Simulation summary

r2SCAN gives tetragonal PtFe2 in I4/mmm, No. 139 a mean energy of a set of vacancies of 1.58 eV.